{"compound": "RuRh2", "space_group": "C2/m", "method": "r²SCAN", "cell volume per atom [Å³ per atom]": 14}
{"compound": "monoclinic SrAg2F6", "space_group": "P21/m, No. 11", "method": "r²SCAN", "Weiss constant θ [K]": -154}
{"compound": "triclinic C6H8N2O2S", "space_group": "P-1, No. 2", "method": "r2SCAN+rVV10", "hole effective mass at 16° from [10−1] [m₀]": 18, "hole effective mass at 15° from [101] [m₀]": 25}
{"compound": "Rb3Cd2Cl2F5", "space_group": "I4/mmm", "method": "r²SCAN", "computed VBM–CBM gap [eV]": 4.2}